Computed values

crystal & space group & system & theory & calculated band gap E_g [eV] \\
\hline
C2BiO3 & #12 & biaxially strained by -2.4% in the (100) plane & GW (G₀W₀@r2SCAN) & 4.05 \\
Zn4SeTe3 & #160 & - & HSE06 hybrid DFT & 1.63 \\
TaNiGa & #216 & - & HSE06 hybrid DFT & 0.46 \\
RhPt5 & #12 & - & HSE06 hybrid DFT & 0.00 \\
Te2Se & #186 & at 1.5 gigapascals & BEEF-vdW & 0.41 \\
RuCo2NiSi8 & #123 & +3% biaxial strain parallel to (001), zero out-of-plane strain & rSCAN & 0.00 \\
Mg4S2SeTe & #99 & - & DD-RSH-CAM & 2.20 \\
GdGa3O6 & #146 & +1.2% [0001] uniaxial strain & MGGAC & 3.72 \\